First-principles data

## half-Heusler MgCuSb (F-43m), (001)-plane biaxial strain: -1.5%
PET-MAD-S 1.6 (machine-learned potential) results
remark: without LO-TO splitting
highest phonon wavenumber at q = 0 (without LO–TO splitting): 227 cm-1

## ReO3-type tungstia, +2.4% uniaxial deformation along [111], cell otherwise fixed
DFT-PBEsol results
remark: without LO-TO splitting
highest phonon wavenumber at q = 0 (without LO–TO splitting): 568 cm-1

## Ti2W2AlC3 (P3m1)
DFT-r2SCAN results
E_f: -0.50 eV atom⁻¹

## Rb2SeCl3I3 (R3m), at p = 2 GPa
PBE+D3(BJ) results
calculated direct gap Eg,dir: 1.173 eV